DFT results

Task: estimate the MACE-MPA-0 (machine-learned potential) result for ZnSiO3 [C2/m].
Answer: formation enthalpy -2.20 eV/atom
As measured, ZnSiO3 (phase not stated) has a formation enthalpy of -294.6 kcal/mol, or -2.555 eV/atom (298 K).

Q: What does r2SCAN+rVV10 give for HfTiN2BrCl [Pm] (remark: doubtful: it includes the strain energy of another functional's geometry)?
A: The formation enthalpy is -1.98 eV/atom.

Task: estimate the PET-MAD-S 1.6 (machine-learned potential) result for a 2D sheet of In2GaSeS3 [P3m1] (number of layers: 1) (remark: doubtful: it includes the strain energy of another functional's geometry).
Answer: formation enthalpy -0.64 eV/atom

Task: estimate the DFT-PBE result for antiferrodistortive SrTiO3.
Answer: formation enthalpy -3.16 eV/atom
In experiments on SrTiO3 (Pm-3m), the formation enthalpy is -1680.7 kJ/mol (298 K).

Q: What does MACE-MPA-0+D3(BJ) (machine-learned potential) give for MgCdTiSnO6 [R3]?
A: The formation enthalpy is -2.38 eV/atom.

Task: estimate the PET-OMat-S+D3(BJ) (machine-learned potential) result for a 2D sheet of SnPt3S8 [P-3m1] (number of layers: 1).
Answer: formation enthalpy -0.39 eV/atom

Task: estimate the SevenNet-0 (machine-learned potential) result for Rh3Co2Ni [R32].
Answer: formation enthalpy 0.08 eV/atom

Q: What does PBE+D3 give for a 2D sheet of GaS [R-3m] (number of layers: 1) (remark: doubtful: it includes the strain energy of another functional's geometry)?
A: The formation enthalpy is -0.68 eV/atom.

Q: What does DFT-PBEsol give for Zn2SiO4 [Pbam]?
A: The formation enthalpy is -1.96 eV/atom.
Experimentally, Zn2SiO4 (willemite, R-3) has a formation enthalpy of -379.8 kcal/mol (298 K).

Q: What does DFT-r2SCAN give for VTiSi4 [C2/m]?
A: The formation enthalpy is -0.40 eV/atom.

Q: What does DFT-PBE give for CsPbBr2Cl [P4/mmm] (remark: doubtful: it includes the strain energy of another functional's geometry)?
A: The formation enthalpy is -1.45 eV/atom.

Task: estimate the PET-OMAD-S+D3(BJ) (machine-learned potential) result for a 2D sheet of 4H-SnS2 (number of layers: 1).
Answer: formation enthalpy -0.48 eV/atom

Task: estimate the LAK result for PbCdSeTe [R3m] (remark: doubtful: it includes the strain energy of another functional's geometry).
Answer: formation enthalpy -0.52 eV/atom

Q: What does DFT-PBEsol give for alpha-NaVO3?
A: The formation enthalpy is -2.36 eV/atom.
As measured, NaVO3 (C2/c) has a formation enthalpy of -1145.8 kJ/mol (298 K).

Task: estimate the PET-OMAD-S (machine-learned potential) result for Ga4P3N [Cm].
Answer: formation enthalpy -0.21 eV/atom

Q: What does PET-OMat-S (machine-learned potential) give for Fe2Ni2Tl2Te3S [C2] (remark: not the ground state)?
A: The formation enthalpy is -0.16 eV/atom.

Task: estimate the MACE-MPA-0 (machine-learned potential) result for Cd2SeSO8 [Amm2].
Answer: formation enthalpy -1.29 eV/atom

Q: What does DFT-PBE give for Co3Cu [P-6m2]?
A: The formation enthalpy is 0.07 eV/atom.

Task: estimate the SCAN result for Cs4Bi2AsCl3 [Cm] (remark: doubtful: it includes the strain energy of another functional's geometry).
Answer: formation enthalpy -1.18 eV/atom

Task: estimate the DFT-PBEsol result for BaZrS3 [P3m1].
Answer: formation enthalpy -1.64 eV/atom

Task: estimate the DFT-PBEsol result for LaEuVPO8 [I-4m2].
Answer: formation enthalpy -2.96 eV/atom

Q: What does MACE-MPA-0 (machine-learned potential) give for HfTa2C3 [Immm]?
A: The formation enthalpy is -0.82 eV/atom.

Task: estimate the DFT-r2SCAN result for rhombohedral GeSb2Te4 (remark: doubtful: it includes the strain energy of another functional's geometry).
Answer: formation enthalpy 0.04 eV/atom
Experiment gives GeSb2Te4 (R-3m) a formation enthalpy of -79.14 kJ/mol, or -0.1172 eV/atom (layered tetradymite-like, 298 K, silver-saturated, extrapolated from 455-505 K, EMF of galvanic cells).

Task: estimate the DFT-r2SCAN result for a 2D sheet of ZrSnSe4 [P2/m] (number of layers: 1) (remark: doubtful: it includes the strain energy of another functional's geometry).
Answer: formation enthalpy -0.92 eV/atom